HfSe2SnTe2 in P-3m1, no. 164, -2.4% uniaxial strain along [0001]
functional: HSE06+D3(BJ)
remark: without LO-TO splitting
highest zone-center phonon: 255 cm⁻¹

CGe4Si3 in Pm, no. 6, -3.6% biaxial strain in the (100) plane
functional: SG4
density of states within about 0.2 eV of the Fermi level: 0.214 states/eV per atom
energy relative to the unstrained cell: 25.66 meV/atom
mean in-plane stress, positive in tension: -5.980 GPa

ordered Al0.5Ga1.5Se3 in Cm, no. 8
functional: DFT-r2SCAN
hole mass (harmonic mean over directions): 0.511 m_e
highest zone-centre vibration of the computed cell: 413.9 cm⁻¹
energy of mixing from Ga2Se3 and Al2Se3 in the I41md structure: 1.497 meV/atom

GaAl3P3Sb in Amm2
functional: DFT-r2SCAN
lattice constant a: 3.989 Å
lattice constant b: 7.991 Å
lattice constant c: 11.28 Å
density: 3.374 g/cm³
mean distance to the nearest neighbour: 2.406 Å

PtSSi in Pca21, no. 29
functional: DFT-PBEsol
volume: 16.0 Å³ per atom

LuScCu2O4 in P-3m1
functional: DFT-PBEsol
remark: without LO-TO splitting
highest zone-center phonon: 739 cm⁻¹

FK2O2Rh in P-3m1, no. 164
functional: SCAN+rVV10
volume: 13.7 Å³ per atom

CuRh2W in I4/mmm, no. 139
functional: PBEsol+SOC
density of states within about 0.2 eV of the Fermi level: 0.457 states/eV per atom

AgGaMn2Se4 in I-42m, no. 121
functional: PBE0
remark: not the ground state
volume: 25.6 Å³ per atom

SnPtS2Se2 in P-3m1, -1% biaxial strain in the (0001) plane
functional: HSE06+D3(BJ)
calculated smallest direct gap: 1.882 eV
energy relative to the unstrained cell: 2.285 meV/atom
mean in-plane stress, positive in tension: -1.742 GPa

O3PdTe in P21/m, no. 11, +1% biaxial strain in the (001) plane
functional: r2SCAN+rVV10
lattice constant a: 3.921 Å
lattice constant b: 6.307 Å
lattice constant c: 6.330 Å
density: 6.122 g/cm³
mean distance to the nearest neighbour: 1.929 Å
shortest distance from Te to its first shell of neighbours: 1.889 Å

AtS in P-1, no. 2
functional: HISS+SOC
calculated band gap: 2.20 eV

ZnAs in Pbca, at 16 GPa
functional: DFT-r2SCAN
remark: without LO-TO splitting
highest zone-center phonon: 307 cm⁻¹

K3Lu2Te6Y in C2/m, no. 12
functional: DFT-HSE06
calculated band gap: 2.06 eV

CuLiP2 in C2/m, no. 12
functional: PET-MAD-S 1.6 (machine-learned potential)
formation energy: -0.23 eV per atom

ordered Zr0.5Ti0.5SeTe in P3m1, no. 156, -1% uniaxial strain along [11-20]
functional: rVV10
volume: 27.0 Å³ per atom

AgCuSi in P-6m2, no. 187
functional: r2SCAN+D3(BJ)
density of states within about 0.2 eV of the Fermi level: 0.275 states/eV per atom
mean Fermi velocity: 8.594 10⁵ m/s

Bi2O8SbV in I-4, no. 82
functional: DFT-r2SCAN
hole mass (harmonic mean over directions): 1.264 m_e
highest zone-centre vibration of the computed cell: 794.1 cm⁻¹

Ni2CuSi in I4/mmm
functional: DFT-r2SCAN
density: 8.092 g/cm³
mean distance to the nearest neighbour: 2.438 Å
lattice constant a: 3.630 Å
lattice constant c: 6.511 Å
mean distance from the Si site to its 12 nearest neighbours: 2.481 Å

Ga4Se3S in P63mc
functional: r2SCAN+D3(BJ)
remark: doubtful
electron effective mass: 0.18 electron masses

Al3N7Y4 in R3m, no. 160
functional: DFT-r2SCAN
lowest optical phonon at the zone centre (negative if imaginary): 36.82 cm⁻¹

ordered Sn0.25Si0.125Ge0.625 in Cm, no. 8, +3% biaxial strain in the (001) plane, other dimensions held
functional: PET-MAD-S 1.6 (machine-learned potential)
remark: without LO-TO splitting
highest zone-center phonon: 349 cm⁻¹

CSn9 in R3m, no. 160
functional: vdW-DF3-opt1
density of states within about 0.2 eV of the Fermi level: 0.236 states/eV per atom

ordered Cd0.2Zn0.8Te in R3m, no. 160
functional: DFT-PBEsol
remark: doubtful
mean electronic relative permittivity: 8.980
mean lattice thermal conductivity at 300 K: 5.761 W/(m K)
lattice thermal conductivity across the c axis at 300 K: 6.384 W/(m K)
lattice thermal conductivity along the c axis at 300 K: 4.514 W/(m K)
mean lattice thermal conductivity at 300 K with a single isotope of each element: 5.898 W/(m K)
long-wavelength refractive index (mean over directions): 2.997